| Formula | Space group | Theory | Band gap calculated with HISS [eV] | Offset of the lowest direct gap above the band gap calculated with HISS [eV] |
|---|---|---|---|---|
| Cs3Tl(SO4)2 | Pmn21 | HISS | 7.05 | 0.04 |
| N2Sr3 | Ia-3 | HISS | 1.66 | 0.00 |